| Formula | Functional | Nearest-neighbour Al–Al spacing (minimum) [Å] |
|---|---|---|
| the Σ67 (972)[-111] symmetric tilt grain boundary in fcc Al | r²SCAN | 2.54 |